Computed values

Within BLYP, Nb3Mn5Co3Zn in P3m1 is found to have a density of states within about 0.4 eV of the Fermi energy of 1.157 states/eV per atom, an electron spin polarization in an energy window around EF of -4.51 % and a maximum spin magnetic moment on a single atom of 0.859 Bohr magnetons.